## bare Mo(110), surface Mo atom (bonded to 10 Mo, and to 2 C of the adsorbate; 0.1 Å above the adsorbate-free surface's top heavy atom) beside intact adsorbed 1,3-dimethylimidazol-2-ylidene, coverage 0.89 per nm²
r²SCAN ΔSCF on r²SCAN+rVV10 geometries results
remark: its lab check passed, but had no case like this
E_B(Mo 3d5/2) (E_F = 0, calibrated to one experimental line): 227.79 eV
Mo 3d5/2 binding energy shift relative to the substrate peak: -0.10 eV
initial-state contribution to the Mo 3d5/2 core-level shift relative to the substrate peak: 0.01 eV
Mo 3d5/2 core-level shift from the substrate line (final-state part only): -0.11 eV